With ωB97X-D3(BJ), we obtain for gaseous Hf(allyl)(NMe2)3⁻ (doublet, anion of: (allyl)tris(dimethylamido)hafnium) a smallest N-Hf-allyl angle of 109 degrees and a largest N-Hf-allyl angle of 124 degrees.